Simulation summary

Compound & Symmetry & System & Functional & Iridium quadrupole splitting Δ [mm/s] & Vzz(Ir) [×10²¹ V/m²] & Quadrupole asymmetry parameter for iridium \\
\hline
orthorhombic Ir2Pt & Immm & 193Ir Mössbauer effect & DFT (r2SCAN) & -0.40 & -2.60 & 0.03 \\
monoclinic LaIrAuSn2 & P2_1/m & 193Ir Mössbauer effect & DFT (r2SCAN) & 0.14 & 0.87 & 0.31 \\